Calculated properties

At the r²SCAN+rVV10 level, the complex of one H2S molecule with a free-standing hexagonal BN monolayer whose pore (one missing six-atom ring) is lined by 6 H atoms, one per rim atom (translocation transition state) shows a distance d_CM along the surface normal from the sheet's mid-plane to the centre of mass of 0.33 Å, a COM-to-defect-center distance projected onto the sheet plane of 0.43 Å, an acute angle between the line from the molecule's S to the mean of its H and the sheet's normal of 61 degrees, a net Bader charge on the molecule of 0.04 e, a shortest distance from the molecule's H to the sheet's H of 1.81 Å and a minimum distance between S of the molecule and B of the sheet of 2.63 Å.

According to r²SCAN+rVV10, one HF molecule on free-standing graphene with a divacancy whose 4 rim atoms are replaced by O (at the transition state for passing through) has a distance d_CM along the surface normal from the sheet's mid-plane to the centre of mass of 0.04 Å, a COM-to-defect-center distance projected onto the sheet plane of 0.08 Å, an acute angle between the line from the molecule's F to its H and the sheet's normal of 66 degrees, a net Bader charge on the molecule of -0.05 e, a minimum distance between H of the molecule and O of the sheet of 1.39 Å and a F-H bond length in the molecule of 0.948 Å.